First-principles data

monoclinic Si3Sn5 (#8); rev-vdW-DF2; calculated band-gap energy 0.00 eV
orthorhombic AsCa2MgP (#36), biaxially strained by +2.4% in the (010) plane; HSE06; calculated band-gap energy 1.89 eV
Al5P3AsSb (R3m); r²SCAN0; calculated band-gap energy 1.52 eV
TaNbN2 (Pmm2); HSE06; calculated band-gap energy 0.89 eV
CaBeAsH (P3m1), on the lattice of SrBeAsH; PBEsol+D3(BJ); calculated band-gap energy 1.20 eV
tetragonal InMg2SnSr (#107), strained +5.4% in shear between [110] and [001]; PBEsol; calculated band-gap energy 0.00 eV
rhombohedral N7PSn4 (#146); HSE06; calculated band-gap energy 1.43 eV
cubic AsAuBaCa (#216), keeping the BaCaAuSb lattice; mTASK; calculated band-gap energy 1.42 eV
tetragonal HfO2 (#137), pressure: 7.5 GPa; GLLB-SC; calculated band-gap energy 7.78 eV [measured: HfO2 (phase not stated) at ambient pressure: band gap = 5.6 eV]
monoclinic I4K2Pb (#12), keeping the Rb2PbI4 lattice; MN12-SX; calculated band-gap energy 3.20 eV
rhombohedral Mg4S3Se2Zn (#160), biaxially strained by +1% in the (0001) plane; r2SCAN; calculated band-gap energy 2.76 eV
tetragonal Al2FeMn3 (#123); HSEsol; calculated band-gap energy 0.00 eV